DFT results

a-SiO<sub>2</sub> (4.1 OH/nm²), reaction [C2H3O2]* + Ti(NMe2)4 → NMe2* + [C2H3O2]Ti(NMe2)3 (Ti(NMe2)4 = tetrakis(dimethylamido)titanium) at a full inhibitor layer of acetic acid (bound by AcOH + OH* → C2H3O2* + H2O; 3.4 per nm²), 1.45 nm² of surface per supercell / rev-vdW-DF2//r2SCAN+rVV10 (remark: not checked against measurements; one patch of a glass that a learned potential made; the separated products may be too high; the slab has a lower form) / reaction energy between isolated reactants and isolated products -0.61 eV
CH<sub>2</sub>CHCHC(ads) → CHCHCHC(ads) + H(ads) on Si-terminated Mo<sub>3</sub>Si(110) / RPBE//rev-vdW-DF2 (remark: not checked against measurements) / reaction energy for separately adsorbed reactants and products 0.43 eV
SiBr<sub>3</sub>CH<sub>3</sub>(ads) → SiBr<sub>3</sub>(ads) + CH<sub>3</sub>(ads) on Si-terminated t-MoSi<sub>2</sub>(112) / rev-vdW-DF2 (remark: not checked against measurements) / reaction energy for separately adsorbed reactants and products -1.17 eV
the reaction CH3Br* → CH3* + Br* on Si-terminated TiSi(210) (axes b < c < a) / RPBE//rev-vdW-DF2 (remark: not checked against measurements) / reaction energy for separately adsorbed reactants and products -0.86 eV
H<sub>2</sub>* + Br* → HBr* + H* on the silicon-terminated (10-12) surface of TaSi<sub>2</sub> / RPBE//rev-vdW-DF2 (remark: not checked against measurements) / reaction energy for separately adsorbed reactants and products 0.83 eV
otherwise hydrogen-terminated GaN(0001) 2×2 surface with nitrogen adatoms, reaction CH3* + H* → CH4(g) (recombinative desorption) at an adatom and the nearest rest atom (N-CH3 and Ga-H), slab model with a 1.05 nm² lateral cell / rev-vdW-DF2//r2SCAN+rVV10 (remark: not checked against measurements) / E<sub>rxn</sub> to fully separated products 1.83 eV / E<sub>rxn</sub>, adsorbed final state, no desorption 1.56 eV / desorption energy of the gas-phase product 0.28 eV
the reaction Mo(cyclo[CCHCHCHCH])(CO)2(NO)* → Mo(CO)2(NO)* + cyclo[CCHCHCHCH]* on Mo(321) / RPBE//rev-vdW-DF2 (remark: this method puts whole depositions too far uphill) / reaction energy for separately adsorbed reactants and products -0.73 eV
splitting of surface-bound NO into adsorbed nitrogen and oxygen atoms on Si-terminated Mo<sub>5</sub>Si<sub>3</sub>(110) / optB88-vdW//rev-vdW-DF2 (remark: not checked against measurements) / reaction energy for separately adsorbed reactants and products -2.75 eV